First-principles data

1. Tl₂Ga₂SeTeS₂ (space group Pma2): PET-OMAD-S (machine-learned potential) ω_max(Γ) of the simulation cell 338.2 cm-1
2. zinc-blende Si₀.₅Ge₀.₅: GGA-PBE ω_max(Γ) of the simulation cell 400.9 cm-1, ΔE_mix vs. Fd3̄m Si and Fd3̄m Ge 32.37 meV/atom
3. HfIn₂N₃ (space group Immm): PET-OMat-S (machine-learned potential) ω_max(Γ) of the simulation cell 453.4 cm-1
4. TiSi2O6 (space group C2): GGA-PBE ω_max(Γ) of the simulation cell 1093 cm-1, energy relative to the composition-weighted average of SiO₂ and TiO₂ in their P3221 forms 4.661 meV/atom
5. Y₄Pt₄SnGe₃ (space group P4̄3m): MACE-MPA-0 (machine-learned potential) ω_max(Γ) of the simulation cell 173.2 cm-1
6. Ba₂ZrTiO₆ (space group Fm3̄m): GGA-PBE (remark: doubtful) ω_max(Γ) of the simulation cell 753.9 cm-1
7. Ga₂Sb₂SeSTe₄ (space group Imm2): PET-OMat-S (machine-learned potential) ω_max(Γ) of the simulation cell 182.3 cm-1
8. Hf₆ZrMoN₄ (space group Imm2): SevenNet-0 (machine-learned potential) ω_max(Γ) of the simulation cell 532.4 cm-1
9. ordered CdTe₀.₇₅S₀.₂₅ (space group P4̄3m): PBEsol+D3(BJ) ω_max(Γ) of the simulation cell 255.8 cm-1
10. In4As3P (space group P-43m): GGA-PBE (remark: doubtful) ω_max(Γ) of the simulation cell 275.6 cm-1
11. LaScGe₂Si₂ (space group P2): PET-OMAD-S (machine-learned potential) ω_max(Γ) of the simulation cell 402.1 cm-1
12. ZnCd₂Sb₂P₄ (space group P4̄2m): SevenNet-0 (machine-learned potential) ω_max(Γ) of the simulation cell 227.7 cm-1
13. GeSn₄SiN₈ (space group Pm): PET-OMAD-S (machine-learned potential) ω_max(Γ) of the simulation cell 900.6 cm-1, energy relative to the composition-weighted average of GeSi₅N₈ and GeSn₅N₈ in their Pm forms 36.63 meV/atom
14. In₃AlGaN₂As₃ (space group Cm): GGA-PBE ω_max(Γ) of the simulation cell 633.2 cm-1, energy relative to the composition-weighted average of In₃Al₂N₂As₃ and In₃Ga₂N₂As₃ in their Cm forms -14.63 meV/atom
15. ordered In₀.₅Al₀.₅Se, isolated sheet: MACE-MPA-0+D3(BJ) (machine-learned potential) ω_max(Γ) of the simulation cell 383.2 cm-1
16. MgO (space group F-43m): GGA-PBEsol ω_max(Γ) of the simulation cell 520.6 cm-1
17. chalcopyrite magnesium germanium phosphide: r²SCAN ω_max(Γ) of the simulation cell 390.3 cm-1
18. PbCd5Se2S3Te (space group Cm): PET-OMat-S+D3(BJ) (machine-learned potential) ω_max(Γ) of the simulation cell 268.7 cm-1, energy relative to the composition-weighted average of PbCd₅Se₅Te and PbCd₅S₅Te in their Cm forms 12.33 meV/atom
19. MoWTe4, sheet: r²SCAN ω_max(Γ) of the simulation cell 284.1 cm-1
20. ZrSi₂GeO₈ (space group P2/m): rigid-ion Morse (force field) ω_max(Γ) of the simulation cell 993.6 cm-1, energy relative to the composition-weighted average of ZrGe₃O₈ and ZrSi₃O₈ in their P2/m forms 2.873 meV/atom
21. LaLu₃N₄ (space group Pm3̄m): LDA ω_max(Γ) of the simulation cell 474.8 cm-1
22. Hg4Cd4Se4Te3S (space group Imm2): MACE-MPA-0+D3(BJ) (machine-learned potential) ω_max(Γ) of the simulation cell 233.4 cm-1, energy relative to the composition-weighted average of HgCdSeTe and HgCdSeS in their Pmm2 forms 9.726 meV/atom
23. Al₂InGaP₃As (space group Cm): SevenNet-0 (machine-learned potential) ω_max(Γ) of the simulation cell 402.9 cm-1, energy relative to the composition-weighted average of In₃GaP₃As and Al₃GaP₃As in their Cm forms 5.227 meV/atom
24. Cs₂GeF₆ (cesium hexafluorogermanate) (space group Fm3̄m): SevenNet-0 (machine-learned potential) ω_max(Γ) of the simulation cell 539.3 cm-1